DFT results

At the r2SCAN level, Ga2S2Se (I41md) shows a shear modulus (Hill average) of 22.33 GPa, a Young's modulus (Hill average) of 54.33 GPa, an elastic constant C11 of 76.86 GPa, an elastic constant C12 of 12.92 GPa, an elastic constant C13 of 13.57 GPa and an elastic constant C33 of 56.07 GPa.
At the PET-OMat-S (machine-learned potential) level, AlIn₇PSb₇ (Pm) shows a formation energy of 0.02 eV/atom.
At the PBEsol level, Cu on the Mn site (site 1 of 2) in Mn₂ScYCSi₂ (Cm) (sublattice concentration 1/8) shows a substitution energy of 0.82 eV.
At the PET-OMat-S (machine-learned potential) level, the (100) surface of Co₃Si (Pmmn) (thickness t = 4.0 Å) shows a surface energy of 1.82 J/m2.
At the PBEsol level, Sc₂GeTe (R3m) shows an elastic Debye temperature of 301.7 K.
At the MACE-MPA-0 (machine-learned potential) level, NiRh₂Ge (Fm3̄m) shows a lowest optical phonon at the zone centre (negative if imaginary) of 162.6 cm⁻¹.
According to PBEsol, a neutral Na monovacancy (site 1 of 4) in FeNa₄O₃ (Cc) (simulation box of 32 atoms) has a mean outward shift of the defect site's first shell of neighbours of 0.232 Å and a largest shift of a host atom of 0.596 Å.
At the r2SCAN+D3(BJ) level, Mo substituting for Ge in Zr3GeO8 (I-42m) (1 in 4) shows a net spin moment of the cell of 2 μB.
At the r2SCAN level, the (100) surface of SnPd₅ (C2/m) (thickness t = 8.3 Å) shows a surface energy of 1.61 J/m2.
According to SevenNet-l3i5 (machine-learned potential), Zr4ZnGaC2 (P-6m2) has a bulk modulus of 121 GPa.
According to PBEsol, Ta₂HfC₂ (Immm) (remark: without LO-TO splitting) has a highest zone-center phonon frequency of 661 cm-1.
According to HSE06, a neutral In vacancy in Nb4InSiC2 (P-6m2) (32-atom cell) has a density of states within about 0.4 eV of the Fermi level of 0.366 states/eV per atom.
At the optB88-vdW level, the (101) surface of TaNb2W3 (P4/mmm) (12.2 Å film) (remark: doubtful: it includes the strain energy of another functional's geometry) shows a surface energy of 3.35 J/m2.
At the MACE-MPA-0 (machine-learned potential) level, the (110) surface of AlCoRuHf (F4̄3m) (thickness t = 8.6 Å) shows a surface energy of 2.03 J/m2.
At the HISS level, the (110) surface of Al₂CuNiRu (I4mm) (thickness t = 6.3 Å) shows a calculated band gap of 0.00 eV.
According to r2SCAN, a thin (110)-oriented layer of InZnSr₄ (with a thickness of about 8 Å) has a work function of 2.82 eV.
At the LDA level, Sn on the Sb site in Ti₆CSb (R3̄) (sublattice concentration 1/4) shows a density of states within about 0.4 eV of the Fermi level of 0.894 states/eV per atom.
At the PBEsol level, WZr₃HfC₅ (R3m) (remark: doubtful: the cells may differ in a second way, such as a distortion that only some of them made, so their differences needn't come from the stated change) shows a density of states within about 0.4 eV of the Fermi level of 0.237 states/eV per atom.
At the r2SCAN level, CdHg6SeTe2S4 (Cm) shows an elastic Debye temperature of 146.5 K.
At the r2SCAN+rVV10 level, PdBi2MnO6 (R3) (remark: not the ground state) shows a largest spin moment on one atom of 2.899 μB.
According to SCAN+rVV10, In₂Al₃P₂Sb₃ (Imm2) (remark: doubtful: it includes the strain energy of another functional's geometry) has an energy of mixing from In5P2Sb3 and Al5P2Sb3 in the Imm2 structure of -5.259 meV/atom.
According to HSE06, the (100) surface of Cd4ZnTe5 (I-4) (15.2 Å film) has a mean distance to the nearest neighbour of 2.712 Å, a distance between the film's outermost nuclei of 14.80 Å and a shortest distance between two atoms of 2.564 Å.
According to HSE06, the (010) surface of Pd₄InSb₃ (Imm2) (thickness t = 16.8 Å) has a density of states within about 0.2 eV of the Fermi level of 0.404 states/eV per atom.
According to LDA, a neutral Sn monovacancy in Heusler SnRu₂Zr (32-atom host supercell, chemical potentials taken from the elemental phases) (remark: doubtful: it includes the strain energy of another functional's geometry) has a formation energy of 5.81 eV.